First-principles data

DFT-PBEsol gives Ni2ZnCa2 (Immm) (remark: without LO-TO splitting) a highest zone-center phonon of 222 cm-1.
DFT-PBEsol gives BiAg2AsO6 (C2) (remark: without LO-TO splitting) a highest zone-center phonon of 607 cm-1.
AM05 predicts that SbSO (I4/mmm) (+2% uniaxial strain along [110]) (remark: without LO-TO splitting) has a highest zone-center phonon of 504 cm-1.
DFT-r2SCAN predicts that V4WRu (Cmmm) (-3% biaxial strain in the (001) plane, other dimensions held) (remark: without LO-TO splitting) has a highest zone-center phonon of 372 cm-1.
DFT-r2SCAN predicts that Ga2Co3Ge (Cmmm) (remark: without LO-TO splitting) has a highest zone-center phonon of 265 cm-1.
DFT-r2SCAN gives Zn7S3Te4 (Imm2) (remark: without LO-TO splitting) a highest zone-center phonon of 322 cm-1.
DFT-PBEsol gives Hf3RhCu2 (P4/mmm) (remark: without LO-TO splitting) a highest zone-center phonon of 153 cm-1.
DFT-r2SCAN predicts that In4CuRh3 (P4/mmm) (remark: without LO-TO splitting) has a highest zone-center phonon of 188 cm-1.
r2SCAN+D3(BJ) predicts that Hf3TeSe5 (P31m) (remark: without LO-TO splitting) has a highest zone-center phonon of 216 cm-1.
DFT-r2SCAN gives C15 Cr2Nb (Fd-3m) (-1.6% uniaxial strain along [001]) (remark: without LO-TO splitting) a highest zone-center phonon of 410 cm-1.
DFT-PBEsol gives Ga2Te5 (I4/m) (remark: without LO-TO splitting) a highest zone-center phonon of 231 cm-1.
AM05 gives InScLuMg (F-43m) (remark: without LO-TO splitting) a highest zone-center phonon of 244 cm-1.
PET-OMAD-S (machine-learned potential) gives Sr3Ga2SnSi (Imm2) (remark: without LO-TO splitting) a highest zone-center phonon of 277 cm-1.
DFT-r2SCAN predicts that CuYOS (P4/nmm) (at 5 GPa) (remark: without LO-TO splitting) has a highest zone-center phonon of 574 cm-1.
DFT-PBEsol predicts that SnFr2Cl4 (I4/mmm) (remark: without LO-TO splitting) has a highest zone-center phonon of 188 cm-1.
PET-OMat-S (machine-learned potential) predicts that Cd2Hg2S3Se (P3m1) (remark: without LO-TO splitting) has a highest zone-center phonon of 269 cm-1.